First-principles data

substitutional aluminum on the silicon site in the vicinity of the polar-face 4H-SiC/SiO2 interface, at a depth of 3.2 Å in 4H-SiC, measured from interface 1 between its Si face (0001) and SiO2 | HISS (remark: one site in one model; the same calculation in HSE06 missed its lab check) | ε(0/-1) − E_VBM, 4H-SiC: 0.21 eV